compound  space group  case  theory  remark  result
platinum silicide  Pnma, No. 62  suspended 0.74 nm diameter [100]-oriented nanowire, Pt₈Si₈ per period, 16 atoms in total  RPBE on rescaled r2SCAN geometries  partly reconstructed from the ideal cut  smeared DOS at EF (Fermi level inside the gap) 0.330 states/(eV atom)
amorphous Ga-Zn oxide (Ga:Zn = 1:2)  -  Zn atom (neighbours O at 1.89, 1.92, 2.10, 2.23 and 2.31 Å; nearest metal Ga at 2.78 Å; 6.88 Å from the defect) at an O vacancy holding one H (charge 0; as H on metal; the missing O was bonded to 2 Ga and 1 Zn; nearest metals Zn at 1.6 Å, Ga at 1.8 Å, Zn at 3.0 Å, Ga at 3.0 Å and Zn at 3.4 Å)  LAK on r2SCAN geometries  not checked against measurements; a learned potential made the glass; the isotropic part lacks core polarization; this form is never the stable one in HSE06  ⁶⁷Zn Fermi contact coupling constant -7.1 MHz; smallest-magnitude principal component of the zinc-67 hyperfine interaction -6.8 MHz; principal ⁶⁷Zn hyperfine coupling constant of intermediate magnitude -7.1 MHz; ⁶⁷Zn hyperfine tensor eigenvalue of greatest magnitude -7.3 MHz
amorphous InGaZnO4 (cooled at 270 K/ps)  -  O atom (bonded to 1 In, 1 Ga and 1 Zn; 3.05 Å from the defect) at interstitial H (charge -1; as H on metal; nearest metals In at 1.8 Å, In at 1.9 Å, In at 2.6 Å, Zn at 3.2 Å and In at 3.6 Å)  HSE06 on r2SCAN geometries  such values missed their lab check; a learned potential made the glass; usually not the lowest form at this charge  nuclear quadrupole coupling constant C_Q of ¹⁷O 4.86 MHz
the reactant complex of the gas-phase ligand exchange NbCl5 + AlH(CH3)2 → NbHCl4 + Al(CH3)2Cl  -  singlet  ωB97X-D3(BJ)  -  Nb–Cl separation for the bond that undergoes scission in the reaction 2.57 angstrom; MBO of the Nb–Cl bond that breaks in the reaction 0.58; Al–H separation for the bond that undergoes scission in the reaction 1.58 angstrom; MBO of the Al–H bond that breaks in the reaction 0.97; Nb–H distance (bond formed in the reaction) 4.04 angstrom; Mayer bond order of the new Nb–H bond made by the reaction 0.00